First-principles data

PBEsol run on ordered Ta₀.₆Nb₀.₄P in Cm finished: crystal density = 9.466 g/cm^3, average nearest-neighbor distance ⟨dNN⟩ = 2.518 angstrom, lattice parameter along the a axis = 14.44 angstrom, b-axis length = 3.283 angstrom, c = 6.587 angstrom, β angle of the conventional unit cell = 97.06 °
PBEsol run on Ti₂N₂O in Cmc2₁, +1.5% biaxial strain in the (010) plane (remark: doubtful) finished: mh* (harmonic average over directions) = 1.759 mₑ
PBE run on ZnPbSeTe in R3m, on the lattice of PbSnSeTe (remark: without LO-TO splitting) finished: highest optical phonon frequency at Γ = 160 1/cm
PBE run on aluminium antimonide in I-4m2 (remark: doubtful: it includes the strain energy of another functional's geometry) finished: ΔHf = 0.07 eV/atom; vs lab value: AlSb (sphalerite, F-43m): formation enthalpy = -12.44 kcal/mol (298 K, extrapolated from 800 K with constant ΔCp, solid-electrolyte emf)
r2SCAN run on Co₇Ir in Fmmm (remark: doubtful: it includes the strain energy of another functional's geometry) finished: ΔHf = 0.00 eV/atom
r2SCAN+rVV10 run on niobium(III) nitride in Fm-3m finished: average DOS within approximately ±0.2 eV of the Fermi level = 0.463 states/eV per atom, ⟨vF⟩ = 8.396 10⁵ m/s
PBEsol run on Sn2ZnTe3 in P-3m1 finished: volume = 28.1 A^3/atom
PBE run on SnCd₄S₆ in Cc finished: me* = 0.17 mₑ
PBE run on Ti₃CN₂ in P-3m1 finished: average DOS within approximately ±0.2 eV of the Fermi level = 0.391 states/eV per atom
SevenNet-0+D3(BJ) (machine-learned potential) run on YAgOS in Pmm2 finished: wavenumber of the lowest-lying optical phonon at the Brillouin zone centre (negative if imaginary) = 77.27 1/cm
PBE run on RuSnSr₂O₆ in I4/m finished: ΔHf = -1.88 eV/atom
GW (G0W0 from PBE) run on WZrO₅ in Pm finished: calculated VBM–CBM gap = 1.93 eV